Simulation summary

| Compound | Symmetry | System | Method | Remark | Result |
|---|---|---|---|---|---|
| H3 Ni1 Yb1 | Pm3̄m, cubic | (1 0 0) face | r²SCAN | on (100), next to Ni and Yb | H₂ dissociated-state energy with the fragments next to each other (r2SCAN meta-GGA) -2.61 eV |
| Ag1 Al1 P2 S6 | C2, monoclinic | (0 0 1) face | r²SCAN | on (001), next to Ag, Al and S | H₂ dissociated-state energy with the fragments next to each other (r2SCAN meta-GGA) 1.45 eV |
| Fe4 Ni1 | R3̄m, rhombohedral | (011̄5) face | r²SCAN | on (01−15), next to Fe and Ni | H₂ dissociated-state energy with the fragments next to each other (r2SCAN meta-GGA) -1.13 eV |
| Al1 Cr3 Mg2 S8 | R3̄m, rhombohedral | (011̄2) face | r²SCAN | on (01−12), next to Cr and S | H₂ dissociated-state energy with the fragments next to each other (r2SCAN meta-GGA) 0.76 eV |
| Ag2 Si1 Te4 Zn1 | I4̄, tetragonal | (1 1 0) face | r²SCAN | on (110), next to Ag, Te and Zn | H₂ dissociated-state energy with the fragments next to each other (r2SCAN meta-GGA) 0.11 eV |
| C14 ZrAl₂ | - | (101̄0) face | r²SCAN | on (10−10), next to Al and Zr | H₂ dissociated-state energy with the fragments next to each other (r2SCAN meta-GGA) -0.99 eV |
| Mn3Pt7 | C2/m | (510) surface | r²SCAN | on (510), next to Pt | H₂ dissociated-state energy with the fragments next to each other (r2SCAN meta-GGA) -1.14 eV |
| Mg6 Pr1 Y1 | R3̄m, rhombohedral | (011̄8) face | r²SCAN | on (01−18), nearest to Mg | H₂ dissociated-state energy with the fragments next to each other (r2SCAN meta-GGA) -1.07 eV |
| BaCa2Au4 | Immm | (112) surface | r²SCAN | on (112), next to Au, Ba and Ca | H₂ dissociated-state energy with the fragments next to each other (r2SCAN meta-GGA) -0.12 eV |
| Co2 Dy3 In2 | Cmmm, orthorhombic | (0 1 0) face | r²SCAN | on the Dy side of (010), next to Co and Dy | H₂ dissociated-state energy with the fragments next to each other (r2SCAN meta-GGA) -1.75 eV |
| SrAg8In4 | I4/mmm | (101) surface | r²SCAN | on the first side of (101), next to Ag, In and Sr | H₂ dissociated-state energy with the fragments next to each other (r2SCAN meta-GGA) 0.04 eV |
| Co12 Nb2 P7 | P6̄, hexagonal | (123̄1) face | r²SCAN | on the Co2P3 side of (12−31), next to Co | H₂ dissociated-state energy with the fragments next to each other (r2SCAN meta-GGA) -0.92 eV |
| BaCu9Si4 | I4/mcm | (001) surface | r²SCAN | on (001), next to Ba and Cu | H₂ dissociated-state energy with the fragments next to each other (r2SCAN meta-GGA) 0.09 eV |
| Ga3 Ir1 Ti2 | P6₃/mmc, hexagonal | (0001) face | r²SCAN | on the Ti side of (0001), next to Ir and Ti | H₂ dissociated-state energy with the fragments next to each other (r2SCAN meta-GGA) -0.59 eV |
| Ge1 Sn1 | F4̄3m, cubic | (1 0 0) face | r²SCAN | on the Ge side of (100), next to Ge | H₂ dissociated-state energy with the fragments next to each other (r2SCAN meta-GGA) -0.92 eV |
| La9Al3N2 | P4/mmm | (001) surface | r²SCAN | on the La side of (001), next to La | H₂ dissociated-state energy with the fragments next to each other (r2SCAN meta-GGA) -1.88 eV |
| La1 Ni1 Sn2 | Cmcm, orthorhombic | (0 1 0) face | r²SCAN | on (010), next to La and Sn | H₂ dissociated-state energy with the fragments next to each other (r2SCAN meta-GGA) -0.05 eV |
| Be1 Mg1 Te2 | I4̄2d, tetragonal | (1 0 2) face | r²SCAN | on (102), next to Be, Mg and Te | H₂ dissociated-state energy with the fragments next to each other (r2SCAN meta-GGA) 0.85 eV |
| O6 Sr1 V3 | Immm, orthorhombic | (1 1 0) face | r²SCAN | on (110), next to O and V | H₂ dissociated-state energy with the fragments next to each other (r2SCAN meta-GGA) 0.57 eV |
| C6 I6 | P2₁/c, monoclinic | (0 1 0) face | r²SCAN | on (010), next to C and I | H₂ dissociated-state energy with the fragments next to each other (r2SCAN meta-GGA) -1.27 eV |
| B2 Ni3 Zn1 | C2/m, monoclinic | (0 0 1) face | r²SCAN | on (001), next to Ni and Zn | H₂ dissociated-state energy with the fragments next to each other (r2SCAN meta-GGA) -0.18 eV |
| Sc4CoRu3 | I4/mmm | (100) surface | r²SCAN | on (100), next to Ru and Sc | H₂ dissociated-state energy with the fragments next to each other (r2SCAN meta-GGA) -2.31 eV |
| FeB-type HfSi | - | (2 1 0) face | r²SCAN | on (210), next to Hf and Si | H₂ dissociated-state energy with the fragments next to each other (r2SCAN meta-GGA) 0.02 eV |
| In2Ta2NbSe6 | R32 | (0001) surface | r²SCAN | on (0001), next to In | H₂ dissociated-state energy with the fragments next to each other (r2SCAN meta-GGA) 0.94 eV |
| Ge2 Ni6 Sc3 | Im3̄m, cubic | (1 1 0) face | r²SCAN | on the ScNiGe side of (110), next to Ge and Sc | H₂ dissociated-state energy with the fragments next to each other (r2SCAN meta-GGA) -1.34 eV |
| Ag2 Ge1 Hg1 S1 Se3 | Cm, monoclinic | (0 1 0) face | r²SCAN | on (010), next to Ag, Hg and Se | H₂ dissociated-state energy with the fragments next to each other (r2SCAN meta-GGA) 0.30 eV |
| Ca1 Si1 Zn1 | P6̄m2, hexagonal | (101̄1) face | r²SCAN | on the Zn side of (10−11), next to Ca, Si and Zn | H₂ dissociated-state energy with the fragments next to each other (r2SCAN meta-GGA) -0.81 eV |
| Cu2HgGeTeSe3 | Cm | (010) surface | r²SCAN | on (010), next to Cu, Hg and Se | H₂ dissociated-state energy with the fragments next to each other (r2SCAN meta-GGA) 0.22 eV |
| B4 Ta3 Zr1 | Pmm2, orthorhombic | (0 0 1) face | r²SCAN | on the Ta side of (001), next to Ta | H₂ dissociated-state energy with the fragments next to each other (r2SCAN meta-GGA) -2.08 eV; transition-state (TS) energy for H₂ splitting at the r2SCAN level -0.65 eV |
| Al2 Mn1 | P4/mmm, tetragonal | (0 0 1) face | r²SCAN | on (001), next to Al | H₂ dissociated-state energy with the fragments next to each other (r2SCAN meta-GGA) -0.61 eV |
| Nb2 Ta1 W2 | I4/mmm, tetragonal | (0 0 1) face | r²SCAN | on (001), next to Nb | H₂ dissociated-state energy with the fragments next to each other (r2SCAN meta-GGA) -1.50 eV |
| ScMoGe | Pnma | (101) surface | r²SCAN | on (101), next to Mo and Sc | H₂ dissociated-state energy with the fragments next to each other (r2SCAN meta-GGA) -1.73 eV |